{"compound": "MgO", "space_group": "Fm-3m", "system": "N on O's site next to interstitial H, charge +1, Cs but nearly C3v symmetry, local vibrational mode: the highest of 3, mainly a stretch of N-H", "method": "r2SCAN", "ν_anh(0→1) of the uncoupled mode [cm^-1]": 3122, "anharmonic v = 0 → 2 transition wavenumber [cm^-1]": 6048, "anharmonic fundamental frequency with H replaced by D [cm^-1]": 2321, "anharmonic H/D frequency ratio": 1.345, "relative anharmonic shift from the harmonic wavenumber [%]": -5.7}
{"compound": "2H-WS2", "space_group": "P63/mmc", "system": "N on S's site next to interstitial H, 2H polytype, at the measured lattice, charge 0, C3v symmetry, local vibrational mode: the highest of 4, mainly a stretch of N-H", "method": "r2SCAN", "ν_anh(0→1) of the uncoupled mode [cm^-1]": 3312, "anharmonic v = 0 → 2 transition wavenumber [cm^-1]": 6468, "anharmonic fundamental frequency with H replaced by D [cm^-1]": 2455, "anharmonic H/D frequency ratio": 1.349, "relative anharmonic shift from the harmonic wavenumber [%]": -4.4}
{"compound": "CuAu-type In₀.₅Ga₀.₅As", "system": "complex of H at an interstitial site and the Ga vacancy, In and Ga in alternate (001) planes (the real alloy is mostly random), charge -2, Cs symmetry, local vibrational mode: the highest of 3, mainly a stretch of As-H", "method": "r2SCAN", "ν_anh(0→1) of the uncoupled mode [cm^-1]": 2067, "anharmonic v = 0 → 2 transition wavenumber [cm^-1]": 4021, "anharmonic fundamental frequency with H replaced by D [cm^-1]": 1494, "anharmonic H/D frequency ratio": 1.383, "relative anharmonic shift from the harmonic wavenumber [%]": -5.0}
{"compound": "ZB GaAs", "system": "complex of H at an interstitial site and S incorporated on the As sublattice, charge 0, C3v symmetry, local vibrational mode: the highest of 4, mainly a stretch of Ga-H", "method": "r2SCAN", "remark": "the neighbours' giving way would lower it by roughly 1%", "ν_anh(0→1) of the uncoupled mode [cm^-1]": 1665, "anharmonic v = 0 → 2 transition wavenumber [cm^-1]": 3270, "anharmonic fundamental frequency with H replaced by D [cm^-1]": 1196, "anharmonic H/D frequency ratio": 1.392, "relative anharmonic shift from the harmonic wavenumber [%]": -3.6}
{"compound": "cubic ZnS", "system": "complex of H at an interstitial site and H at an interstitial site, charge 0, D2d symmetry, local vibrational mode: the highest of 4, mainly a stretch of H-H", "method": "r2SCAN", "ν_anh(0→1) of the uncoupled mode [cm^-1]": 3996, "anharmonic v = 0 → 2 transition wavenumber [cm^-1]": 7719, "anharmonic fundamental frequency with both H atoms replaced by D [cm^-1]": 2884, "anharmonic H/D frequency ratio": 1.386, "relative anharmonic shift from the harmonic wavenumber [%]": -6.2}